Simulation summary

RPBE run on adsorbed Nb monomer at a type-B step (triangular microfacet) on Pd(111) (remark: the same calculation in r2SCAN+rVV10 missed its lab check on metal adatoms; the adatom is metastable, as it's lower once it enters or rearranges the surface; the slab's magnetism may be an artefact) finished: adsorption energy at the step's foot, from the free atom (negative if bound) = -6.868 eV
RPBE run on a single Mn adatom at a B step (with a triangular microfacet) of Os(0001) (remark: the same calculation in r2SCAN+rVV10 missed its lab check on metal adatoms) finished: adsorption energy at the step's foot, from the free atom (negative if bound) = -3.607 eV